First-principles data

GaZnNi4Hf2 (P312, No. 149) by DFT (PBEsol) => volume 13.8 Å³/atom
Sc4BSb2 (I4/mmm, No. 139) by SevenNet-0 (machine-learned potential) => volume 21.8 Å³/atom